Calculated properties

intermetallic Rh<sub>2</sub>FeAl (space group No. 225), axis: c | PBE, intrinsic part, bands filled at 300 K | anomalous Hall conductivity 627 S/cm | anomalous Nernst conductivity -1.40 A/(m K)